DFT (LDA) predicts that L11 NiCu (No. 166) has an electronic DOS in a window of about ±0.2 eV centered on the Fermi energy of 0.902 states/eV per atom and an avg. Fermi velocity v_F of 3.349 10⁵ m/s.

DFT-PBE predicts that Mo_{In} in rhombohedral InGaO3 (No. 155) (1-in-8 replacement) has a length of lattice vector a of 5.340 Å, a unit-cell edge length c of 14.09 Å, a mean distance between the dopant and its 6 nearest neighbours of 2.123 Å and a change in cell volume per atom of -0.382 %.

DFT-PBE gives a (110) film of MnNi2Si (ca. 8 Å thick, outermost manganese exchanged for vanadium) an electronic DOS in a window of about ±0.2 eV centered on the Fermi energy of 0.997 states/eV per atom, a spin polarization ratio near the Fermi energy of 28.91 % and a maximum local spin moment of 3.324 μB.

DFT-PBE gives wurtzite silicon carbide (10-10) (5.3-Å-thick slab passivated with hydrogen) (remark: doubtful: it includes the strain energy of another functional's geometry) a surface energy referenced to the bulk and molecular H2 of -0.069 J m-2.

DFT-PBEsol gives tetragonal Li4RhH4 (001) (No. 87) (8.0 Å thick film) an E_surf of 0.72 J m-2.

PET-OMAD-S (machine-learned potential) predicts that the (110) surface of SnGe (F-43m) (8.8 Å film, hydrogen-capped) has a surface energy referenced to the bulk and molecular H2 of 0.420 J m-2.

DFT-PBE predicts that trigonal MgZnSe2 (No. 156) has a directional harmonic mean hole mass ⟨1/m_h*⟩⁻¹ of 0.344 m0, a G_VRH of 19.48 GPa, a modulus of elasticity (Hill average) of 51.70 GPa, a second-order elastic constant C11 of 77.50 GPa and a second-order elastic constant C12 of 38.67 GPa.

MS2 predicts that trigonal MoSi4C5 (No. 156) (remark: doubtful: the average over energy may be far from the value at the Fermi level itself, and can even change the other way) has an electronic DOS in a window of about ±0.4 eV centered on the Fermi energy of 0.204 states/eV per atom.

DFT-PBE predicts that neutral Al_{i} in dhcp aluminum (No. 194) (48-atom supercell, referenced to the pure elements) has an E_form of 2.72 eV.

r²SCAN+rVV10 predicts that monoclinic Pt3SSe5 (No. 8) has an electronic DOS in a window of about ±0.2 eV centered on the Fermi energy of 0.162 states/eV per atom.

DFT (LDA) predicts that a sheet of Nb4SeSTe6 has an electronic DOS in a window of about ±0.4 eV centered on the Fermi energy of 0.738 states/eV per atom.

In the lab, undoped SnO2 (P42/mnm) shows a band gap of 3.5 eV (approximate). PBEsol+D3(BJ) gives neutral v_{Sn} in rutile tin dioxide (24 atoms/cell) a calculated largest eigenvalue gap in the neighborhood of the Fermi level of 0.653 eV and a calculated energy gap between occupied and unoccupied states of 0.000 eV.